{"formula": "Bi2PTe3I2Br", "sg": "Cm", "xc": "HSE06 with spin-orbit coupling", "overall weight of one spin axis in the CB-edge spin texture with the HSE06 hybrid functional [%]": 55, "valley splitting at the valence band maximum (HSE06) [meV]": 0.000, "Eg^dir − Eg (HSE06+SOC) [eV]": 0.01}